Simulation summary

| Crystal | Symmetry | Method | Remark | Result |
|---|---|---|---|---|
| FeGa2O4 | P-3m1, No. 164 | r2SCAN+rVV10 | without LO-TO splitting | ω_max(Γ) 706 cm⁻¹ |
| CsRbCu4V2S8 | Pm | PET-OMAD-S+D3(BJ) (machine-learned potential) | - | transverse elastic wave velocity in the polycrystal 1.663 km/s; Debye temperature from elastic constants 202.3 K |
| V2Ni5Pd | I4/mmm, No. 139 | r2SCAN+rVV10 | - | computed band gap Eg 0.00 eV |
| Ba2CuO2F2 | I4/mmm, No. 139 | optB86b-vdW+U | - | density of electronic states g(E) within roughly 0.2 eV on either side of the Fermi level 0.105 states/eV per atom |
| Rb2PdOSe | Imm2, No. 44 | DFT (LDA) | - | electron effective mass 0.90 m_0 |
| Pb4GeTe5 | I4/mmm, No. 139 | optB88-vdW | - | ΔHf -0.41 eV atom⁻¹ |
| Zr4InGa | I422 | PET-OMAD-S (machine-learned potential) | - | shear modulus (VRH average) 52.57 GPa; Hill Young's modulus EH 134.2 GPa; elastic stiffness c11 160.7 GPa; elastic stiffness c12 53.51 GPa; elastic stiffness c13 78.39 GPa; elastic stiffness c33 158.9 GPa |
| Pt3Cu | I4/mmm | EAM (force field) | - | atomic volume 13.9 Å³ per atom |